DFT results

Calculations on Zr3BP in #63 with r2SCAN meta-GGA yield a mean Bader basin volume (Zr) of 15.6 Å³, a mean Bader basin volume (B) of 17.0 Å³ and a mean Bader basin volume (P) of 23.7 Å³. With r2SCAN meta-GGA, we obtain for Sr3Al4Si2 in C2/m a mean Bader basin volume (Sr) of 20.9 Å³, a mean Bader basin volume (Al) of 19.3 Å³ and a mean Bader basin volume (Si) of 40.4 Å³. Calculations on Rh4IrPd in P4/mmm with r2SCAN meta-GGA yield a mean Bader basin volume (Rh) of 13.7 Å³, a mean Bader basin volume (Ir) of 14.8 Å³ and a mean Bader basin volume (Pd) of 14.3 Å³. With r2SCAN meta-GGA, we obtain for Mg7Ga2Al2 in #12 a mean Bader basin volume (Mg) of 9.8 Å³, a mean Bader basin volume (Ga) of 43.6 Å³ and a mean Bader basin volume (Al) of 33.3 Å³. Calculations on La3MgGaSe7 in #173 with r²SCAN+rVV10 yield a mean Bader basin volume (La) of 21.7 Å³, a mean Bader basin volume (Mg) of 5.8 Å³, a mean Bader basin volume (Ga) of 13.5 Å³ and a mean Bader basin volume (Se) of 32.2 Å³. Calculations on SrAl2Se2S2 in Cccm with r²SCAN+rVV10 yield a mean Bader basin volume (Sr) of 19.8 Å³, a mean Bader basin volume (Al) of 5.5 Å³, a mean Bader basin volume (Se) of 37.1 Å³ and a mean Bader basin volume (S) of 33.7 Å³. With r²SCAN+rVV10, we obtain for AuIn2Te4 in #156 a mean Bader basin volume (Au) of 28.1 Å³, a mean Bader basin volume (In) of 22.3 Å³ and a mean Bader basin volume (Te) of 39.3 Å³. With r²SCAN+rVV10, we obtain for Ba6As3IBr2 in #12 a mean Bader basin volume (Ba) of 30.5 Å³, a mean Bader basin volume (As) of 47.6 Å³, a mean Bader basin volume (I) of 53.3 Å³ and a mean Bader basin volume (Br) of 45.9 Å³. With r2SCAN meta-GGA, we obtain for Nb3O7F in #8 a mean Bader basin volume (Nb) of 9.0 Å³, a mean Bader basin volume (O) of 13.6 Å³ and a mean Bader basin volume (F) of 13.1 Å³. With r²SCAN+rVV10, we obtain for C12H16CaK2N12O16 in #12 a mean Bader basin volume (K) of 20.4 Å³, a mean Bader basin volume (Ca) of 12.0 Å³, a mean Bader basin volume (C) of 3.9 Å³, a mean Bader basin volume (O) of 17.5 Å³, a mean Bader basin volume (N) of 12.9 Å³ and a mean Bader basin volume (H) of 1.9 Å³. Calculations on Sr2ScIrO6 in C2/m with r2SCAN meta-GGA yield a mean Bader basin volume (Sr) of 16.0 Å³, a mean Bader basin volume (Sc) of 8.0 Å³, a mean Bader basin volume (Ir) of 10.9 Å³ and a mean Bader basin volume (O) of 12.7 Å³. Calculations on Y3Ru2Ga in #123 with r2SCAN meta-GGA yield a mean Bader basin volume (Y) of 15.1 Å³, a mean Bader basin volume (Ru) of 26.1 Å³ and a mean Bader basin volume (Ga) of 26.4 Å³. With r²SCAN+rVV10, we obtain for Na2SrHgBr6 in #146 a mean Bader basin volume (Na) of 9.5 Å³, a mean Bader basin volume (Sr) of 19.7 Å³, a mean Bader basin volume (Hg) of 21.6 Å³ and a mean Bader basin volume (Br) of 40.8 Å³. Calculations on YRuPd2Ga4 in #166 with r2SCAN meta-GGA yield a mean Bader basin volume (Y) of 16.8 Å³, a mean Bader basin volume (Ru) of 16.6 Å³, a mean Bader basin volume (Pd) of 19.5 Å³ and a mean Bader basin volume (Ga) of 15.4 Å³. Calculations on ScSn in #63 with r2SCAN meta-GGA yield a mean Bader basin volume (Sc) of 13.1 Å³ and a mean Bader basin volume (Sn) of 34.4 Å³. With r²SCAN+rVV10, we obtain for Cs2MnTe2 in Ibam a mean Bader basin volume (Cs) of 42.2 Å³, a mean Bader basin volume (Mn) of 16.0 Å³ and a mean Bader basin volume (Te) of 55.1 Å³.